Computed values

Nb4AlC3 (P63/mmc)
functional: r²SCAN
total magnetic moment per atom: 0.00 μB/atom